DFT results

CaGaGeH (space group P3m1), (11-20) surface, 8.3 Å film
functional: GGA-PBE
surface energy γ: 0.71 J/m²

monoclinic Li₄GeSiS₆(010) slab (space group Cm), 17.7 Å thin film
functional: MACE-MPA-0 (machine-learned potential)
surface energy γ: 0.27 J/m²

β-MnO₂(001) slab (space group P4₂/mnm), 7.1 Å thin film
functional: CHGNet 0.3.0 (machine-learned potential)
remark: not the ground state
surface energy γ: 1.38 J/m²

orthorhombic Co-Cu-Al compound Co₂Cu₂Al(110) slab (space group Imm2), 4.1 Å thin film
functional: rVV10
remark: doubtful: it includes the strain energy of another functional's geometry
surface energy γ: 1.61 J/m²

tetragonal ZrO₂(100) slab, 10.7 Å thin film
functional: GGA-PBEsol
remark: doubtful: it includes the strain energy of another functional's geometry
surface energy γ: 1.33 J/m²
lab value: ZrO2 (tetragonal, P42/nmc): mean surface energy = 0.9 J/m² (powder, nanostructure, surface enthalpy, nanocrystalline, area from XRD crystallite size, oxide melt solution calorimetry)

cubic In(001) slab (space group Fm-3m), 11.7 Å thin film
functional: GGA-PBEsol
surface energy γ: 0.45 J/m²
lab value: In (I4/mmm): mean surface energy = 0.6 J/m²

orthorhombic scandium zirconium gallium germanide (ScZrGa₂Ge₂) (space group Amm2), (010) surface plane, 5.8 Å thin film
functional: PET-OMAD-S (machine-learned potential)
surface energy γ: 1.36 J/m²

FeNiB2 (space group Pmc21), (010) surface, 3.9 Å film
functional: GGA-PBEsol
remark: doubtful
surface energy γ: 3.08 J/m²

ZrTaC2 (space group P4/mmm), (110) surface, 6.9 Å film
functional: PET-OMAD-S (machine-learned potential)
surface energy γ: 1.73 J/m²

monoclinic tantalum niobium phosphide (TaNbP₂) (space group Pc), (010) surface plane, 9.4 Å thin film
functional: PET-OMat-S (machine-learned potential)
surface energy γ: 2.23 J/m²

monoclinic Hg₄S₂SeTe(010) slab (space group Cm), 10.8 Å thin film
functional: MACE-MPA-0 (machine-learned potential)
surface energy γ: 0.09 J/m²

beta-SbO₂(001) slab (space group C2/c), 3.9 Å thin film
functional: PBE+D3(BJ)
remark: doubtful: it includes the strain energy of another functional's geometry
surface energy γ: 1.25 J/m²

rhombohedral sodium potassium chloride (NaKCl₂) (space group R-3m), (11-20) surface plane, 4.3 Å thin film
functional: LDA
remark: doubtful: it includes the strain energy of another functional's geometry
surface energy γ: 0.29 J/m²

GeTiO4 (space group Cmmm), (100) surface, 6.5 Å film
functional: rigid-ion Morse (force field)
surface energy γ: 1.71 J/m²

SrCaSbI (space group P4/mmm), (110) surface, 16.5 Å film
functional: r²SCAN+D3(BJ)
surface energy γ: 0.37 J/m²

hexagonal barium gallium nitride (Ba₃GaN₃) (space group P6₃/m), (0001) surface plane, 5.7 Å thin film
functional: PET-MAD-S 1.6 (machine-learned potential)
surface energy γ: 0.42 J/m²

orthorhombic Ti-W compound TiW(010) slab (space group Cmmm), 11.4 Å thin film
functional: GGA-PBE
surface energy γ: 2.41 J/m²

delafossite CuScO₂(10-10) slab (space group R-3m), 4.6 Å thin film
functional: GGA-PBE
remark: doubtful: it includes the strain energy of another functional's geometry
surface energy γ: 2.06 J/m²

NiAs-type PtSb(10-10) slab, 7.3 Å thin film
functional: GGA-PBE
surface energy γ: 0.59 J/m²

CdHgTe2 (space group P3m1), (11-20) surface, 6.9 Å film
functional: r²SCAN
surface energy γ: 0.19 J/m²

tetragonal palladium sulfide (Pd₄S) (space group P-42₁c), (001) surface plane, 5.5 Å thin film
functional: SevenNet-l3i5 (machine-learned potential)
surface energy γ: 0.83 J/m²

CuS2 (space group Pa-3), (001) surface, 5.8 Å film
functional: GGA-PBE
surface energy γ: 0.19 J/m²

rutile RuO₂(001) slab, 7.8 Å thin film
functional: GGA-PBE
surface energy γ: 1.68 J/m²

B33 ZrNi (space group Cmcm), (010) surface, 14.8 Å film
functional: r²SCAN
surface energy γ: 1.65 J/m²

corundum-type In2O3 (space group R-3c), (0001) surface, 7.3 Å film
functional: TPSS
remark: doubtful: it includes the strain energy of another functional's geometry
surface energy γ: 1.15 J/m²

LiVO2 (space group R-3m), (11-20) surface, 8.3 Å film
functional: AM05
surface energy γ: 1.23 J/m²

monoclinic zirconium titanium oxide (ZrTiO₄) (space group P2₁/m), (010) surface plane, 7.7 Å thin film
functional: GGA-PBEsol
surface energy γ: 0.51 J/m²

rhombohedral Ru-Ir compound RuIr(11-20) slab (space group R-3m), 5.4 Å thin film
functional: GGA-PBE
remark: doubtful: it includes the strain energy of another functional's geometry
surface energy γ: 2.98 J/m²

monoclinic InGaPAs(010) slab (space group Pm), 6.1 Å thin film
functional: GGA-PBEsol
surface energy γ: 0.70 J/m²

CaGa2 (space group P63/mmc), (10-10) surface, 3.8 Å film
functional: GGA-PBEsol
surface energy γ: 1.12 J/m²

orthorhombic tantalum tungsten nitride (TaWN₂) (space group Imm2), (100) surface plane, 5.8 Å thin film
functional: MACE-MPA-0 (machine-learned potential)
surface energy γ: 2.15 J/m²

tetragonal chromium silicide (CrSi₂) (space group I4/mmm), (110) surface plane, 6.5 Å thin film
functional: GGA-PBE
remark: doubtful
surface energy γ: 2.00 J/m²